Calculated properties

With r²SCAN, we obtain for an O vacancy with added H and OH near the interface of SiO2 on the polar faces of 4H-SiC (0.7 Å from interface 2 on the amorphous SiO2 side, C-face (000-1) 4H-SiC/SiO2 interface) (remark: one site in one model; shallow levels aren't counted; a lower structure may be missing; its depth differs with its charge) an equilibrium defect charge for any Fermi-level position in the band gap of 4H-SiC of 0.00 e.